Calculated properties

B2 IrAl in Pm-3m, Zr substituting for Ir, 1 in 16
functional: r²SCAN+D3(BJ)
DOS within ~0.4 eV of EF: 0.414 states/eV per atom

Na4InBr5(110) slab in I4/m, no. 87, 13.5 Å thick layer
functional: r²SCAN+rVV10
calculated direct gap Eg,dir: 2.911 eV

Mg4IrPdIn2 in P-6m2, no. 187
functional: MACE-MPA-0 (machine-learned potential)
lowest zone-center optical phonon frequency (negative if imaginary): 51.96 1/cm

V3Cr3Ge2 in R32, (10-10) surface, 5.6 Å film
functional: DFT-r2SCAN
remark: doubtful
workfunction: 4.0 eV

Ta2NbVO10 in Amm2, no. 38, neutral vanadium self-interstitial, supercell of 28 atoms
functional: DFT-HSE06
maximum host-atom displacement: 0.699 Å

AgZnGaS3 in Cm, (010) surface, 3.8 Å film
functional: DFT (LDA)
EA: 3.8 eV

YbPb3 in Pm-3m, no. 221
functional: BLYP
remark: doubtful
avg. Fermi velocity vF: 5.752 10⁵ m/s

Mg2Zn3SSe4 in R3m, no. 160
functional: PET-OMat-S (machine-learned potential)
incompressibility: 52 GPa

La2Pd3TiSn4 in C222, no. 21, Bi_{Sn} (site 2 of 3), 1/12 substitution
functional: r²SCAN+SOC
remark: doubtful: it includes the strain energy of another functional's geometry
substitution energy E_sub: 0.7 eV

ordered Hg0.75Zn0.25S in P-43m, no. 215, S_{i} (q = 0), supercell of 32 atoms
functional: DFT-HSE06
calculated largest energy gap near the Fermi level: 0.859 eV
calculated occupied-unoccupied gap: 0.859 eV

LiNbO3-type LiTaO3, Al_{Li}, 1/8 substitution
functional: DFT-r2SCAN
cell parameter a: 5.126 Å
lattice parameter c: 13.90 Å
average distance from the dopant site to its 6 nearest neighbors: 1.942 Å
relative variation of the volume per atom: 0.293 %

CsCl-type H4NCl in P-43m, no. 215
functional: DFT-r2SCAN
incompressibility: 27 GPa
observed: H4NCl (solid, Pm-3m): bulk modulus 17.8 GPa (single crystal, 298 K, from single-crystal elastic constants, cubic)

Cr3Si in Pm-3n
functional: DFT (LDA)
DOS within ~0.4 eV of EF: 0.698 states/eV per atom

BaCu2O3 in Cmmm, neutral Cu interstitial, 36-atom cell
functional: DFT-PBEsol
DOS within ~0.4 eV of EF: 0.309 states/eV per atom

BaZn2InSn(100) slab in P4/nmm, no. 129, 7.0 Å thick layer
functional: vdW-DF-C09
workfunction: 3.1 eV

Ta8Pt(001) slab in Fmmm, no. 69, 6.8 Å thick layer
functional: PET-MAD-S 1.6 (machine-learned potential)
γ_surf: 2.9 J/m^2